Simulation summary

Crystal  Space group  experiment  Theory  Remark  Result
Y4Zr3O12  P-1  -  HSE06  -  theoretical direct band gap 5.96 eV; theoretical band gap with SOC 5.83 eV
AsSCl  P21/c  -  HSE06  -  theoretical direct band gap 3.14 eV
monoclinic Pr2SnSi2S8  Cc  -  HSE06  4f levels left out  theoretical direct band gap 2.88 eV; theoretical band gap with SOC 2.85 eV
orthorhombic MgCd2O3  Imm2  -  HSE06  -  theoretical direct band gap 1.93 eV
orthorhombic ZrSnTe4  Cmc2_1  -  HSE06  -  theoretical direct band gap 0.84 eV; theoretical band gap with SOC 0.63 eV
Be2Ge2As3P  C2  -  HSE06  -  theoretical direct band gap 1.71 eV; theoretical band gap with SOC 1.24 eV
MgZn2Se3  Cc  -  HSE06  -  theoretical direct band gap 2.73 eV; theoretical band gap with SOC 2.60 eV; crystallographic density D_x 4.48 g/cm³; decomposition energy ΔE_d (compound minus competing phases) 11 meV/atom
chalcopyrite ZnGeP2  I-42d  smallest direct gap 2.37 eV (chalcopyrite, 300 K, A transition, pseudodirect material), band gap 2.1 eV (single crystal, 300 K)  HSE06  -  theoretical direct band gap 2.04 eV; theoretical band gap with SOC 1.87 eV
Na2ZrGe2O7  P-1  -  HSE06  -  theoretical direct band gap 5.65 eV
RbCu2S3  C2/m  -  r2SCANh  -  theoretical direct band gap 1.31 eV; theoretical band gap with SOC 1.30 eV; crystallographic density D_x 3.92 g/cm³; decomposition energy ΔE_d (compound minus competing phases) 151 meV/atom
ZrP2O7  Pnnm  ZrP2O7 (Pa-3): density 3.195 g/cm³ (X-ray)  HSE06  -  theoretical direct band gap 6.11 eV; crystallographic density D_x 2.82 g/cm³; decomposition energy ΔE_d (compound minus competing phases) 14 meV/atom
SrGa2Se4  Cccm  -  HSE06  -  theoretical direct band gap 2.90 eV; theoretical band gap with SOC 2.76 eV
rhombohedral Li4BaSb2  R-3m  -  HSE06  -  theoretical direct band gap 1.70 eV
cubic NaH  Fm-3m  density 1.396 g/cm³ (rock-salt)  r2SCANh  -  theoretical direct band gap 5.93 eV; crystallographic density D_x 1.45 g/cm³; decomposition energy ΔE_d (compound minus competing phases) -293 meV/atom
tetragonal SrMo2O4  I4_1/amd  -  r2SCAN+U  -  theoretical direct band gap 2.88 eV
monoclinic C6H14N4  P2_1/c  -  HSE06  -  theoretical direct band gap 5.50 eV